DFT results

crystal & symmetry & system & functional & result & measured \\
\hline
Ca2La7Ni3N9 & C2/m & - & r²SCAN & shear modulus 54 GPa; Young's modulus 140 GPa & - \\
mercury rhenium oxide (HgReO$_3$) & Pmma & NM calculation & r²SCAN+rVV10 & calculated band gap 0.00 eV & - \\
LiAsSe2 & Cc & - & an optimally tuned hybrid (PBE-based, with a spin-orbit correction) & calculated excess of the least direct gap over the band gap, by the optimally tuned hybrid 0.09 eV & - \\
Co-Rh compound Co$_3$Rh & Fm-3m & (110) face & r²SCAN & surface energy 2.28 J/m2 & - \\
nickel copper carbide (Ni$_2$CuC$_2$) & R-3m & - & r²SCAN & largest atomic moment 0.80 μB; magnetisation 0.00 T; size of the spin polarisation at Fermi level 0.00 %; lead of parallel spins over the best other order -8 meV per magnetic atom & - \\
ordered Rb$_{0.5}$Li$_{0.5}$Cl & P4$_1$2$_1$2 & - & PBE0 & calculated band gap 7.02 eV & - \\
MnBe3AlB & R3m & - & r²SCAN & bulk modulus 156 GPa & - \\
Cs-Au compound Cs$_2$Au$_3$ & Immm & - & r²SCAN & bulk modulus 33 GPa & - \\
Mg2ZrO4 & R-3m & - & r²SCAN & calculated band gap 3.90 eV & - \\
SrFe2O5 & Cmmm & - & r²SCAN+U & magnetic moment 1.04 μB/atom & - \\
iron mononitride & P4$_2$/mmc & (111) face & r²SCAN & surface energy 1.13 J/m2 & - \\
Hf1 Nb1 O4 & I41md & - & r²SCAN & volume 12.3 Å³/atom & - \\
copper carbide (CuC$_5$) & P-3m1 & - & r²SCAN+rVV10 & density 5.18 g/cm³; energy above competing phases 97 meV/atom; cohesive energy 7.02 eV/atom; states at Fermi level 0.07 per eV per atom & - \\
copper zinc oxide (Cu$_2$ZnO$_2$) & P2$_1$2$_1$2 & - & r²SCAN & density 5.96 g/cm³; energy above competing phases 59 meV/atom; cohesive energy 3.89 eV/atom; states at Fermi level 0.02 per eV per atom & - \\
aluminum tungsten oxide (Al$_2$WO$_6$) & P-31m & - & r²SCAN+U & formation energy -2.84 eV/atom & - \\
Mg-Zr-Cr compound Mg$_2$ZrCr & P4/nmm & - & r²SCAN & density 3.90 g/cm³; energy above competing phases 68 meV/atom; cohesive energy 3.09 eV/atom; states at Fermi level 0.55 per eV per atom & - \\
cobalt monoboride & R-3m & - & r²SCAN & magnetic moment 0.00 μB/atom & - \\
NiPd5Tl2H & P4/mmm & double counting: fixed, bands: r2scan, kelvin: 600 & r²SCAN+DMFT at 600 K with a fixed double counting & magnetic ions' share of the states at the poorer edge of the gap by DMFT, taken as 0 if there is no gap or a wide band sets it 0.00 % & - \\
NiGaTe2 & P3m1 & - & r²SCAN+rVV10 & formation energy -0.28 eV/atom & - \\
orthorhombic perovskite SRO & - & - & r²SCAN+DMFT at 600 K, paramagnetic & instantaneous local moment by DMFT 1.81 μB; lasting local moment by DMFT 1.13 μB; paramagnet's gap by DMFT 0.0 eV & band gap 0 eV (a metal, no gap) \\
L10 NiCu & P4/mmm & - & GGA-PBEsol & volume 10.8 Å³/atom & - \\
lithium strontium osmium oxide (LiSr$_3$OsO$_6$) & C2/c & - & r²SCAN & density 5.72 g/cm³; energy above competing phases 110 meV/atom; cohesive energy 5.28 eV/atom & - \\
manganese chromium vanadium telluride (MnCr$_2$VTe$_6$) & P-31c & - & r²SCAN & formation energy -0.50 eV/atom & - \\
Mg-Co-Ru compound Mg$_3$Co$_2$Ru & Fd-3m & - & r²SCAN & largest atomic moment 1.58 μB; magnetisation 0.44 T; size of the spin polarisation at Fermi level 51 %; lead of parallel spins over the best other order 16 meV per magnetic atom & - \\